HSE06 gives the (0001) surface of AuAg in P-3m1 (9.5 Å film) (remark: doubtful) a workfunction of 4.91 eV.

optPBE-vdW predicts that the (100) surface of CaCo2As2 in P4/nmm (6.1 Å film) has a workfunction of 4.10 eV.

r2SCAN+rVV10 predicts that the (010) surface of monoclinic La8AgSn2 intermetallic in C2/m, no. 12 (8.0 Å film) has a workfunction of 3.11 eV.

r2SCAN+SOC predicts that the (110) surface of cubic tin platinum germanide SnPtGe in F-43m, no. 216 (11.0 Å film) has a workfunction of 4.67 eV.

HSE06 gives O on the H site in a sheet of ClHLu (1 in 8) (remark: doubtful) a workfunction of 3.82 eV.

r2SCAN+rVV10 gives the (110) surface of tetragonal Ni3InAl2 intermetallic in P4/mmm, no. 123 (8.3 Å film) a workfunction of 4.74 eV.

PBEsol gives the (111) surface of cubic nickel indium carbide Ni6In2C in Fm-3m, no. 225 (4.3 Å film) a workfunction of 4.95 eV.

PBEsol predicts that the (010) surface of B19′ PdTi (9.0 Å film) has a workfunction of 4.30 eV.

r2SCAN gives the (100) surface of tetragonal calcium cobalt nickel silicide CaCoNiSi2 in I-4m2, no. 119 (7.7 Å film) (remark: doubtful: the cells may differ in a second way, such as a distortion that only some of them made, so their differences needn't come from the stated change) a workfunction of 4.19 eV.

LDA gives the (110) surface of tetragonal tin telluride Sn3Te in P4/mmm, no. 123 (6.1 Å film) (remark: doubtful) a workfunction of 4.74 eV.

r2SCAN predicts that the (100) surface of monoclinic AuCu2In4 intermetallic in C2/m, no. 12 (7.1 Å film) (remark: doubtful: the k-mesh, or the interpolation on it, may be too coarse) has a workfunction of 4.09 eV.

BEEF-vdW gives the (001) surface of Mg8Rh2Au in C2/m (18.5 Å film) a workfunction of 3.78 eV.

r2SCAN gives Cl substituting for S (site 1 of 3) in a sheet of Zr2S3Se (1 in 18) (remark: doubtful) a workfunction of 5.07 eV.

HSE12 gives the (110) surface of NbNiCuAl in F-43m (10.6 Å film) a workfunction of 4.64 eV.

r2SCAN predicts that the (001) surface of tetragonal CoPt2 intermetallic in I41/amd, no. 141 (22.9 Å film) has a workfunction of 5.17 eV.

r2SCAN gives the (001) surface of orthorhombic YNi2Zn intermetallic in Pmma, no. 51 (19.6 Å film) a workfunction of 3.48 eV.

r2SCAN gives the (100) surface of orthorhombic La2Rh2Pd intermetallic in Immm, no. 71 (9.1 Å film) a workfunction of 2.96 eV.

PBEsol gives the (101) surface of TaV2W3 in P4/mmm (11.8 Å film) a workfunction of 4.04 eV.

PBEsol predicts that a (001) surface slab of indium monoselenide (InSe) (about 9 Å thick, with Pb for the outermost In) has a workfunction of 3.45 eV.

PBEsol predicts that the (11-20) surface of UPt2Sn in P63/mmc (8.3 Å film) has a workfunction of 3.96 eV.

LDA predicts that a (10-11) surface slab of magnesium tin phosphide MgSnP (about 8 Å thick (on the ordered crystal's own axes), with Si for the outermost Sn) has a workfunction of 4.79 eV.

HSE06 predicts that the (110) surface of MgSc2Ni in P4/mmm (9.0 Å film) has a workfunction of 3.35 eV.

HSE06 gives a (110) film of KNa2P (about 8 Å thick (on the ordered crystal's own axes), with Ag for the outermost Na) a workfunction of 3.29 eV.

r2SCAN predicts that the (010) surface of Sc6ZnSe5 in C2/m (11.4 Å film) has a workfunction of 2.92 eV.